Computed values

compound	symmetry	system	functional	remark	result
BeAg2SnTe4	#121	-	PET-MAD-S 1.6 (machine-learned potential)	without LO-TO splitting	maximum zone-center phonon frequency (no LO-TO splitting) 453 cm^-1
LaPdNiGe2	#129	-	optB88-vdW	doubtful: it includes the strain energy of another functional's geometry	ΔEf -0.73 eV atom⁻¹
Al4Zr2C5	R-3m	-	AM05	-	density of states N(E) averaged over approximately EF ± 0.4 eV 0.155 states/eV per atom
InAl2BP4	#6	neutral P vacancy (VP) (site 4 of 4), 32-atom cell, from the pure elements	r2SCAN meta-GGA	-	defect formation enthalpy ΔHf 2.03 eV
HfAgZn	#189	-	MACE-MPA-0 (machine-learned potential)	-	ΔEf -0.08 eV atom⁻¹
LaRhPF	P4/nmm	(101) surface, 10.7 Å film	r2SCAN meta-GGA	-	nearest-neighbor distance averaged over all atoms 2.401 Å; vertical distance between the film's topmost and bottommost nuclei 10.03 Å; shortest nearest-neighbor distance 2.205 Å
SrAlSiH	#156	-	evGW0@r2SCAN	-	theoretical minimum vertical band gap 1.901 eV
MgScIr4Ga2	#123	substitutional Sn impurity at the Ga site (SnGa) (site 2 of 2), 25% Sn	r2SCAN+SOC	-	density of states N(E) averaged over approximately EF ± 0.4 eV 0.151 states/eV per atom